Task: estimate the r2SCAN + one-dimensional multiphonon theory with HSE06 coupling result for a Ti$_{\mathrm{Ge}}$ center in diamond-cubic germanium (Fd$\bar{3}$m) (spin magnetic moments of 0 and 1 μB in charge states 0 and -1, respectively) (remark: other routes probably dominate; such values missed their lab check badly, and real capture can be far faster).
Answer: direct multiphonon capture cross-section at 300 K (electron capture at charge 0) 3e-20 cm²

Task: estimate the scalar-relativistic r2SCAN result for a free pair of neutral zirconium and tin atoms (most stable electronic state found within the spin-unrestricted approach).
Answer: expectation value of S² (2.2 Å apart) 2.04 and expectation value of S² (2.4 Å apart) 6.09